Within HSE06 ΔSCF on r²SCAN geometries, an In atom (with a share of the trapped electrons; neighbours O at 2.09, 2.12, 2.15 and 2.50 Å; nearest metal In at 2.92 Å; 3.59 Å from the defect) at interstitial H (charge -1; as a hydroxyl; nearest metals Ga at 2.4 Å, In at 2.8 Å, In at 2.9 Å, In at 3.1 Å and Ga at 3.1 Å) in a-In–Ga–Zn–O with cation ratio In:Ga:Zn = 3:2:1 (remark: not checked against measurements; a learned potential made the glass; metals trap two of the electrons, and in HSE06 such forms are almost never as stable as charge +1; includes a lasting rearrangement of the glass; without the cell's charged background, about 0.2 eV higher per unit of positive charge) is found to have a ΔE_B(In 3d) with respect to the pristine-film In average of -0.82 eV. An In atom (with a share of the trapped electrons; neighbours O at 2.14, 2.18, 2.29 and 2.54 Å; nearest metal In at 2.86 Å; 1.94 Å from the defect) at an O vacancy (charge 0; the missing O was bonded to 3 In; nearest metals In at 1.9 Å, In at 2.1 Å, In at 2.4 Å, Ga at 3.3 Å and Ga at 3.6 Å) in low-density non-crystalline InGaZnO4 (mass density 4.75 g/cm³) was studied in r²SCAN ΔSCF (remark: not checked against measurements; a learned potential made the glass), where its ΔE_B(In 3d) with respect to the pristine-film In average equals 0.32 eV. An In atom (with a share of the trapped electrons; neighbours O at 2.06, 2.16, 2.27 and 2.47 Å; nearest metal In at 2.80 Å; 3.88 Å from the defect) at interstitial H (charge -1; as a hydroxyl; nearest metals In at 2.7 Å, In at 2.7 Å, In at 2.7 Å, In at 2.8 Å and In at 2.9 Å) in amorphous In-Ga oxide (In:Ga = 3:1) was studied in r²SCAN ΔSCF (remark: not checked against measurements; a learned potential made the glass; it may ionize in a larger cell; metals trap two of the electrons, and in HSE06 such forms are almost never as stable as charge +1; without the cell's charged background, about 0.2 eV higher per unit of positive charge), where its ΔE_B(In 3d) with respect to the pristine-film In average equals -0.80 eV. Within LAK ΔSCF on r²SCAN geometries, an In atom (neighbours O at 2.06, 2.15, 2.20 and 2.23 Å; H at 1.93 Å; nearest metal Zn at 2.95 Å; 1.87 Å from the defect) at an O vacancy holding two H (charge +2; as one H on metal and a hydroxyl; the missing O was bonded to 3 In and 1 Zn; nearest metals In at 1.9 Å, In at 2.3 Å, Zn at 2.6 Å, In at 2.8 Å and In at 3.4 Å) in a-In–Ga–Zn–O with cation ratio In:Ga:Zn = 10:1:1 (remark: not checked against measurements; a learned potential made the glass; without the cell's charged background, about 0.2 eV higher per unit of positive charge) is found to have a ΔE_B(In 3d) with respect to the pristine-film In average of 0.21 eV. Within r²SCAN ΔSCF on HSE06 geometries, an In atom (bonded to 6 O at 2.07 to 2.46 Å; 3.1 Å from the defect's centre; 1.4 Å into the amorphous In3GaZn2O8 from the interface) at interstitial H (charge +1; 1.2 Å into the amorphous Al2O3 from the interface) in a stack of all-amorphous Al2O3-on-In3GaZn2O8 stack (remark: atoms' shifts narrowly missed their lab check; one small model of the interface; includes a wider rearrangement of the stack) is found to have an In 3d core-level shift relative to the same atom in the defect-free structure of 0.39 eV. Within r²SCAN ΔSCF, an In atom (with a share of the trapped electrons; neighbours O at 2.08, 2.13, 2.19, 2.29 and 2.42 Å; nearest metal In at 3.03 Å; 2.13 Å from the defect) at an O vacancy (charge 0; the missing O was bonded to 4 In; nearest metals In at 1.9 Å, In at 2.1 Å, In at 2.2 Å, In at 2.6 Å and In at 3.6 Å) in non-crystalline In-Ga oxide of metal composition In:Ga = 2:1 (remark: not checked against measurements; a learned potential made the glass; it may ionize in a larger cell) is found to have a ΔE_B(In 3d) with respect to the pristine-film In average of -0.43 eV. An In atom (neighbours O at 2.04, 2.06, 2.09 and 2.10 Å; nearest metal In at 3.29 Å; 2.84 Å from the defect) at interstitial H (charge +1; as a hydroxyl; nearest metals In at 2.7 Å, In at 2.8 Å, In at 3.1 Å, In at 3.2 Å and In at 3.2 Å) in amorphous In2O3 (a-In2O3) was studied in HSE06 ΔSCF on r²SCAN geometries (remark: not checked against measurements; a learned potential made the glass; includes a lasting rearrangement of the glass; without the cell's charged background, about 0.2 eV higher per unit of positive charge), where its ΔE_B(In 3d) with respect to the pristine-film In average equals 0.93 eV. An In atom (with a share of the trapped electrons; neighbours O at 2.10, 2.13, 2.19 and 2.21 Å; nearest metal Zn at 2.91 Å; 2.13 Å from the defect) at an O vacancy holding one H (charge -1; as H on metal; the missing O was bonded to 4 In; nearest metals In at 1.9 Å, In at 2.1 Å, In at 2.3 Å, In at 2.6 Å and Zn at 3.1 Å) in non-crystalline In-Zn oxide of metal composition In:Zn = 1:1 was studied in LAK ΔSCF on r²SCAN geometries (remark: not checked against measurements; a learned potential made the glass; it may ionize in a larger cell; metals trap two of the electrons, and in HSE06 such forms are almost never as stable as charge +1; without the cell's charged background, about 0.2 eV higher per unit of positive charge), where its ΔE_B(In 3d) with respect to the pristine-film In average equals -0.14 eV. Within LAK ΔSCF on r²SCAN geometries, an In atom (neighbours O at 2.12, 2.14, 2.19, 2.20, 2.23 and 2.25 Å; nearest metal Zn at 3.17 Å) in a-In–Ga–Zn–O with cation ratio In:Ga:Zn = 4:2:3 (pristine, quenched model 1) (remark: not checked against measurements; a learned potential made the glass) is found to have a ΔE_B(In 3d) with respect to the pristine-film In average of -0.50 eV. An In atom (neighbours O at 2.07, 2.10, 2.11, 2.11 and 2.22 Å; nearest metal Ga at 3.18 Å) in a-In–Ga–Zn–O with cation ratio In:Ga:Zn = 3:1:1 (pristine, quenched model 2) was studied in LAK ΔSCF on r²SCAN geometries (remark: not checked against measurements; a learned potential made the glass), where its ΔE_B(In 3d) with respect to the pristine-film In average equals -0.05 eV. An In atom (bonded to 5 O at 2.02 to 2.34 Å; 3.7 Å from the defect's centre; 1.3 Å into the amorphous InGaZnO4 from the interface) at N on O's site with added H (charge +4; spin moment 2 μB; 2.6 Å into the amorphous InGaZnO4 from the interface) in a stack of a-SiO2/a-InGaZnO4 stack (model 2) was studied in HSE06 ΔSCF (remark: atoms' shifts narrowly missed their lab check; one small model of the interface; the mean of any spin-split line; includes a wider rearrangement of the stack), where its In 3d CLS vs. mean BE inside defect-free a-InGaZnO4 equals 1.57 eV. Within r²SCAN ΔSCF, an In atom (neighbours O at 2.08, 2.12, 2.18, 2.30, 2.31 and 2.36 Å; nearest metal Ga at 3.01 Å; 2.6 Å from the defect) at interstitial H (charge +1; as a hydroxyl; nearest metals In at 2.6 Å, In at 2.8 Å, Ga at 2.8 Å, In at 2.9 Å and Ga at 3.1 Å) in a-In–Ga–Zn–O with cation ratio In:Ga:Zn = 2:1:1 (remark: not checked against measurements; a learned potential made the glass; without the cell's charged background, about 0.2 eV higher per unit of positive charge) is found to have a ΔE_B(In 3d) with respect to the pristine-film In average of 0.61 eV. Within r²SCAN ΔSCF, an In atom (with a share of the trapped electrons; neighbours O at 2.18, 2.21, 2.27 and 2.55 Å; nearest metal In at 2.73 Å; 3.71 Å from the defect) at an O vacancy holding one H (charge -1; as H on metal; the missing O was bonded to 3 In and 1 Zn; nearest metals Zn at 1.6 Å, In at 2.1 Å, In at 2.2 Å, In at 3.6 Å and In at 3.7 Å) in a-In–Ga–Zn–O with cation ratio In:Ga:Zn = 4:1:1 (remark: not checked against measurements; a learned potential made the glass; it may ionize in a larger cell; metals trap two of the electrons, and in HSE06 such forms are almost never as stable as charge +1; includes a lasting rearrangement of the glass; without the cell's charged background, about 0.2 eV higher per unit of positive charge) is found to have a ΔE_B(In 3d) with respect to the pristine-film In average of -0.15 eV. Within HSE06 ΔSCF on r²SCAN geometries, an In atom (with a share of the trapped electrons; neighbours O at 2.15, 2.17, 2.19 and 2.36 Å; nearest metal In at 3.11 Å; 3.06 Å from the defect) at interstitial H (charge -1; as a hydroxyl; nearest metals Zn at 2.4 Å, In at 2.6 Å, In at 2.7 Å, In at 2.7 Å and In at 2.8 Å) in a-In–Ga–Zn–O with cation ratio In:Ga:Zn = 5:1:3 (remark: not checked against measurements; a learned potential made the glass; it may ionize in a larger cell; metals trap two of the electrons, and in HSE06 such forms are almost never as stable as charge +1; without the cell's charged background, about 0.2 eV higher per unit of positive charge) is found to have a ΔE_B(In 3d) with respect to the pristine-film In average of -0.71 eV. An In atom (with a share of the trapped electrons; neighbours O at 2.11, 2.22, 2.22, 2.37 and 2.39 Å; nearest metal Ga at 2.77 Å; 1.86 Å from the defect) at an O vacancy holding one H (charge -1; as H on metal; the missing O was bonded to 1 In and 2 Ga; nearest metals Ga at 1.4 Å, In at 1.9 Å, Ga at 2.1 Å, In at 3.4 Å and Ga at 3.5 Å) in amorphous In-Ga-Zn oxide (In:Ga:Zn = 1:4:1) was studied in r²SCAN ΔSCF (remark: not checked against measurements; a learned potential made the glass; metals trap two of the electrons, and in HSE06 such forms are almost never as stable as charge +1; without the cell's charged background, about 0.2 eV higher per unit of positive charge), where its ΔE_B(In 3d) with respect to the pristine-film In average equals -0.81 eV. An In atom (bonded to 2 O at 2.05 to 2.10 Å and 2 As at 2.61 to 2.62 Å; 0.7 Å into the InAs from the interface) in a stack of Al2O3 on InAs(001) (In-term.) was studied in HSE06 ΔSCF (remark: atoms' shifts narrowly missed their lab check; one small model of the interface), where its In 3d binding energy shift relative to the average inside the InAs layer equals 0.11 eV.